| crystal | case | functional | result |
|---|---|---|---|
| wurtzite AlN with Hf on 6.25% of the cation sites and compensating vacancies on 2.08% of the cation sites | (0001) film at 0% biaxial strain, one quasi-random Al44Hf3N48 cell, uniform polarization reversal through the layered hexagonal structure | r2SCAN+rVV10 | cell volume per cation at the saddle point 19.13 Å3; c/a at the transition state 1.429; computed bandgap (at the transition state) 3.16 eV |
| polar Pca2₁ phase of Hf₀.₅Zr₀.₅O₂ with 6.25 cat.% Sn | (001) thin film, in-plane biaxial strain +2%, one Hf₁₅Zr₁₅Sn₂O₆₄ quasirandom supercell, homogeneous ferroelectric switching along the Pbcm path in which O²⁻ penetrates the cation planes | r2SCAN+rVV10 | cell volume per cation at the saddle point 33.28 Å3; computed bandgap (at the transition state) 3.92 eV |
| rock salt Al0.75Sc0.25N with Ca on 2.08% of the cation sites and Si on 2.08% of the cation sites | stress-free, one quasi-random Al34Sc12SiCaN48 cell | r2SCAN+rVV10 | cell volume per cation 18.32 Å3 |
| antipolar orthorhombic Hf₀.₅Zr₀.₅O₂ (space group Pbca) in which scandium substitutes for 3.12% of the cations and hydrogen for 1.56% of the anions | cell and ions relaxed to zero stress, single Zr₁₆Hf₁₅ScO₆₃H SQS cell | r2SCAN+rVV10 | cell volume per cation 33.24 Å3 |